| compound | theory | remark | result |
|---|---|---|---|
| cubic TiN(100)/rhombohedral BaSnF₆(112̄0) interface | r²SCAN+rVV10 | this method failed a lab check: work of separation | work of separation 1.20 J/m² |
| hexagonal WB₂(0001)/fcc Au(110) interface, lattice match 4 | r²SCAN+rVV10 | - | work of separation 3.70 J/m²; shortest distance across 2.71 Å; contact potential -0.258 eV |
| hexagonal Hf₅Ge₃(101̄0)/tetragonal SrTiN₂(001) interface | r²SCAN+rVV10 | this method failed a lab check: work of separation | work of separation 2.04 J/m² |
| P21/m PbTi3O7(001) on P63/mmc MoS2(0001) | r²SCAN+rVV10 | - | work of separation 0.309 J/m²; shortest distance across 3.09 Å; interface dipole -0.180 eV |
| tetragonal TaMoN(001)/monoclinic Sc₂Si₂O₇(010) interface | r²SCAN+rVV10 | this method failed a lab check: work of separation | work of separation 1.76 J/m² |
| P63/mmc MnTe(11-20) on F-43m BeS(100) | r²SCAN+rVV10 | - | work of separation 1.12 J/m²; shortest distance across 2.51 Å; interface dipole -0.428 eV |
| cubic HfW₂(110)/fcc Cu(110) interface, lattice match 4 | r²SCAN+rVV10 | - | work of separation 4.11 J/m²; shortest distance across 2.36 Å; contact potential -0.824 eV |
| tetragonal CdSnAs₂(110)/chalcopyrite CuInTe₂(110) interface | r²SCAN+rVV10 | - | work of separation 1.13 J/m²; shortest distance across 2.36 Å; interface dipole 0.0718 eV |